Simulation summary

LAK on r2SCAN geometries gives an In atom (bonded to 5 O; to 6 O without the defect; 3.70 Å from the defect) at interstitial H (charge -1; as a hydroxyl; nearest metals Ga at 2.2 Å, Zn at 2.3 Å, Ga at 2.7 Å, Ga at 2.7 Å and In at 3.0 Å) in amorphous InGaZnO4 (remark: such values missed their lab check, which had only other elements; a learned potential made the glass; metals trap two of the electrons, and in HSE06 such forms are almost never as stable as charge +1) a quadrupole coupling C_Q of ¹¹⁵In of 264 MHz.